PET-MAD-S 1.6 (machine-learned potential) run on Ti2Ir2Rh3Pt (space group Fmmm) finished: shear modulus (Hill average) = 145.6 GPa, Young's modulus (Hill average) = 362.5 GPa, highest zone-centre vibration of the computed cell = 249.1 cm⁻¹, energy of mixing from TiIrPt2 and TiIrRh2 in the P4/mmm structure = -17.41 meV/atom, Poisson's ratio (Hill average) = 0.245, longitudinal speed of sound in a polycrystal = 5.483 km/s